Calculated properties

## amorphous InGaZnO4, O atom (bonded to 4 Zn; 2.58 Å from the defect) at an O vacancy holding one H (charge +1; as H on metal; the missing O was bonded to 1 Ga and 2 Zn; nearest metals Zn at 1.9 Å, Zn at 2.1 Å, Ga at 2.1 Å, Zn at 2.8 Å and In at 3.3 Å)
LAK on r2SCAN geometries results
remark: such values missed their lab check; a learned potential made the glass; includes a lasting rearrangement of the glass
quadrupole coupling C_Q of ¹⁷O: -1.76 MHz

## amorphous mixed oxide of indium, gallium and zinc in the atomic proportions 3:1:2, O atom (bonded to 2 In, 1 Ga and 1 Zn; 3.84 Å from the defect) at an O vacancy (charge 0; the missing O was bonded to 1 In and 3 Zn; nearest metals In at 1.7 Å, Zn at 2.0 Å, Zn at 2.3 Å, Zn at 2.5 Å and Zn at 3.4 Å)
HSE06 on r2SCAN geometries results
remark: such values missed their lab check; a learned potential made the glass; it may ionize in a larger cell
quadrupole coupling C_Q of ¹⁷O: 3.29 MHz

## amorphous In-Ga-Zn oxide (In:Ga:Zn = 2:1:1), O atom (bonded to 3 In and 1 Ga; 2.96 Å from the defect) at interstitial H (charge -1; as H on metal; nearest metals In at 1.7 Å, In at 2.1 Å, Zn at 2.5 Å, In at 3.2 Å and In at 3.4 Å)
LAK on r2SCAN geometries results
remark: such values missed their lab check; a learned potential made the glass; usually not the lowest form at this charge; includes a lasting rearrangement of the glass
quadrupole coupling C_Q of ¹⁷O: 2.20 MHz

## amorphous In2O3, O atom (bonded to 4 In at 2.09 to 2.28 Å), non-defective cell, melt-quench realization 1
r2SCAN with semicore states results
remark: such values missed their lab check; a learned potential made the glass
quadrupole coupling C_Q of ¹⁷O: 2.41 MHz

## amorphous In-Ga-Zn oxide (In:Ga:Zn = 1:1:4), O atom (bonded to 2 In and 2 Zn; 2.91 Å from the defect) at an O vacancy (charge 0; the missing O was bonded to 1 In, 1 Ga and 2 Zn; nearest metals Ga at 1.6 Å, Zn at 1.7 Å, In at 2.4 Å, Zn at 2.6 Å and Zn at 3.3 Å)
LAK on r2SCAN geometries results
remark: such values missed their lab check; a learned potential made the glass
quadrupole coupling C_Q of ¹⁷O: 3.28 MHz

## amorphous mixed oxide of indium, gallium and zinc in the atomic proportions 1:3:2, O atom (bonded to 2 Ga at 1.80 to 1.82 Å), non-defective cell, melt-quench realization 7
HSE06 on r2SCAN geometries results
remark: such values missed their lab check; a learned potential made the glass
quadrupole coupling C_Q of ¹⁷O: 6.10 MHz

## amorphous mixed oxide of indium, gallium and zinc in the atomic proportions 1:1:2, O atom (bonded to 2 Ga and 1 Zn at 1.84 to 1.96 Å), non-defective cell, melt-quench realization 4
r2SCAN meta-GGA results
remark: such values missed their lab check; a learned potential made the glass
quadrupole coupling C_Q of ¹⁷O: 5.56 MHz
field-gradient asymmetry η: 0.43